formula; symmetry; case; method; remark; result
platinum palladium silicide PtPdSi₂; Pmc2₁; (010) face, film thickness 18.0 Å; DFT-LDA; doubtful: it includes the strain energy of another functional's geometry; surface energy 2.50 J m-2
Sr2CaSnTe4; P2/m; neutral Sr vacancy (site 1 of 2), 32-atom cell; hybrid DFT (HSE06); -; "calculated widest gap in the density of states around EF 1.874 eV; calculated energy gap between occupied and unoccupied states 0.123 eV; net spin magnetic moment per cell 0.000 Bohr magnetons; max. atomic spin moment ms 0.000 Bohr magnetons"
CdTl₂GeS₄(100) surface; I4̄2m; film thickness 11.5 Å; DFT-LDA; -; conduction band minimum below the vacuum level 5.13 eV
zircon-type ZrSiO₄; -; Zr-site Ga, substitution level 1/6; BEEF-vdW; -; substitutional energy 8.81 eV
Te2As2S; R-3m; -; rVV10; -; bulk elastic modulus 38 GPa
mercury zinc sulfide Hg₄ZnS₅; I4̄m2; -; Stillinger-Weber (force field); without LO-TO splitting; highest Γ-point phonon frequency 430 1/cm
La₂CoAg intermetallic; P2₁/m; (010) face, film thickness 8.9 Å; PET-OMat-S (machine-learned potential); -; surface energy 0.57 J m-2
CaAg2GeSi; I4mm; neutral Si vacancy, 25-atom cell; hybrid DFT (HSE06); -; electronic density of states near the Fermi level (within about 0.4 eV) 0.288 states/eV per atom
Rh2In2Sn; -; (10-10) film, about 8 Å thick (on the ordered crystal's own axes); DFT (r2SCAN); -; vacuum work function 4.50 eV
ReCrPbSrO₆; F4̄3m; -; MACE-MPA-0 (machine-learned potential); -; Γ-point frequency of the computational cell's topmost phonon branch 723.1 1/cm
Hf₄SiP(101) surface; P4/mcc; film thickness 8.1 Å; DFT (r2SCAN); -; vacuum work function 3.39 eV
AuAg₂In₂ intermetallic; Fmm2; -; DFT (r2SCAN); -; mean atomic volume 20.0 A^3/atom
lead tin sulfide Pb₃SnS₄; Pm; -; rVV10; -; "lattice parameter along the a axis 6.013 angstrom; b-axis length 4.241 angstrom; c lattice constant 8.486 angstrom"
inverse Heusler Mn2CoGe; F-43m; -; DFT (PBEsol); doubtful: the average over energy may be far from the value at the Fermi level itself, and can even change the other way; "electronic density of states near the Fermi level (within about 0.4 eV) 0.778 states/eV per atom; spin polarization ratio near the Fermi energy 65.17 %"
Pt₂Ni₃CuAl₆ intermetallic; Amm2; -; DFT (PBEsol); -; electronic density of states near the Fermi level (within about 0.4 eV) 0.324 states/eV per atom
HfZr₃Nb intermetallic; -; (010) surface slab, film thickness ~14 Å, plane indexed on the ordered lattice, Ta replacing the outermost Zr atoms; HSE03; -; vacuum work function 4.07 eV
calcium palladium platinum germanide CaPdPtGe₂; P4/nmm; (100) face, film thickness 4.3 Å; DFT-LDA; doubtful; electronic density of states near the Fermi level (within about 0.2 eV) 0.460 states/eV per atom
TaNbMo2P4; P3m1; Cl substituting for P (site 3 of 8), 4.17% Cl; N12-SX; -; electronic density of states near the Fermi level (within about 0.4 eV) 0.365 states/eV per atom
Zn₂CdSSe₂; I4̄m2; -; hybrid DFT (HSE06); -; "calculated widest gap in the density of states around EF 2.140 eV; calculated energy gap between occupied and unoccupied states 2.140 eV"
CoPd; P-6m2; Al substituting for Co (next to 9 Co and 3 Pd), 25% Al; hybrid DFT (HSE06); doubtful: the run may have ended in a false, metastable or unconverged electronic or spin state; "electronic density of states near the Fermi level (within about 0.4 eV) 0.354 states/eV per atom; spin polarization ratio near the Fermi energy -30.42 %; net spin magnetic moment per cell 7.289 Bohr magnetons; max. atomic spin moment ms 2.412 Bohr magnetons"
In2Ga2P3As; Cm; (010) surface, 8.1 Å film; HISS; -; calculated band gap 2.52 eV
FePdNi intermetallic; I4mm; -; hybrid DFT (HSE06); -; net magnetization 1.43 μ_B/atom
copper indium ditelluride; I4̄2d; In-site Mo, substitution level 1/8; DFT (r2SCAN); -; calculated energy gap between occupied and unoccupied states 0.124 eV
WMoSeTe3; P-6m2; V substituting for W (next to 6 Te), 1 in 6; r2SCAN+rVV10; -; substitutional energy -0.57 eV